Computed values

According to DFT-HSE06, BaSr2TiMoO8 (R3m) (remark: doubtful: it includes the strain energy of another functional's geometry) has an energy of mixing from Ba3TiMoO8 and Sr3TiMoO8 in the R3m structure of 6.974 meV/atom.